Simulation summary

| compound | symmetry | functional | result |
|---|---|---|---|
| CeLa3Tl4Se8 | R-3m | r2SCAN+rVV10 | conduction-band effective mass parallel to the ab plane 6.6 mₑ; c-axis electron effective mass 32 mₑ |
| ordered Rb0.5K0.5SnAs | P3m1 | r2SCAN+rVV10 | conduction-band effective mass parallel to the ab plane 0.11 mₑ; c-axis electron effective mass 0.15 mₑ |
| Be2CdBaCl8 | R-3 | DFT-r2SCAN | conduction-band effective mass parallel to the ab plane 1.8 mₑ; c-axis electron effective mass 1.1 mₑ |
| MoBiF6 | R-3 | r2SCAN+U | conduction-band effective mass parallel to the ab plane 0.89 mₑ; c-axis electron effective mass 0.81 mₑ |
| V2K2Rb2O7 | C2/m | DFT-r2SCAN | electron effective mass along b 3.6 mₑ; me* (5° from a*) 4.7 mₑ; electron effective mass me* at 5° from c 10 mₑ |
| ordered Mg0.5Cd0.5Br2 | C2/m | r2SCAN+rVV10 | me* (13° from a*) 0.48 mₑ; electron effective mass perpendicular to that direction 0.31 mₑ |
| VInScCl6 | P-31c | r2SCAN+U+rVV10 | conduction-band effective mass parallel to the ab plane 6.1 mₑ; c-axis electron effective mass 3.7 mₑ |
| SrLa2Cr2O7 | I4/mmm | r2SCAN+U | conduction-band effective mass parallel to the ab plane 0.82 mₑ; c-axis electron effective mass 3.2 mₑ |
| La3SiN3Se2 | R-3 | DFT-r2SCAN | conduction-band effective mass parallel to the ab plane 2.3 mₑ; c-axis electron effective mass 3.3 mₑ |
| ZrSe2S | P21/m | r2SCAN+rVV10 | electron mass 3° off the a-axis 0.12 mₑ; electron effective mass at 3° from the normal to the ab plane 3.6 mₑ; electron effective mass along b 4.8 mₑ |
| Ti2ZrO6 | Cm | DFT-r2SCAN | electron effective mass along b 1.2 mₑ; electron effective mass me* at 7° from c 4.5 mₑ; me* (7° from a*) 6.8 mₑ |
| PdK4P2S8 | P-1 | r2SCAN+rVV10 | me* (13° from a*) 1.4 mₑ; electron effective mass me* at 12° from c 4.3 mₑ; electron effective mass m* along a direction tilted 2° from the reciprocal axis b* 16 mₑ |